First-principles data

Sc₄Ge₄NO₂F₂₇ (space group P1) by r2SCAN+rVV10 -> calculated direct band gap 1.59 eV
Sr₃VO₅ (space group P4/ncc) by r2SCAN+U -> calculated bandgap energy 1.00 eV
LaNbSe₄ (space group I4̄2m) by r2SCAN+rVV10 -> cell volume per atom 29.7 Å³/atom
ordered Mg₀.₈Cd₀.₂S (space group I4̄m2) by HSE06 -> calculated bandgap energy 3.74 eV
Ni₃BeSi₄ (space group R3̄m) by r2SCAN -> formation energy -0.43 eV per atom
RbKAgBi (space group Ama2) by r2SCAN+rVV10 -> theoretical density 4.99 g/cm3, energy above the convex hull of competing phases 5 meV atom⁻¹, energy of cohesion 2.25 eV per atom
In₃O₄ (space group P1̄) by r2SCAN -> calculated bandgap energy 0.00 eV
NaCaBi (space group P4/nmm), (110) slab by r2SCAN (remark: may be polar) -> surface energy γ 0.62 J/m²
PrH3 (space group Pnnm), (501) surface by PBEsol -> surface energy γ 0.83 J/m²
Fe₂₀Be₂₀AlSi₁₉ (space group P4) by r2SCAN -> net magnetic moment μ 0.00 Bohr magnetons per atom
FeScTaO₅ (space group Cmc2₁) by r2SCAN+U -> cell volume per atom 12.9 Å³/atom
Au2SnO4 (space group C2) by r2SCAN+rVV10 -> formation energy -0.87 eV per atom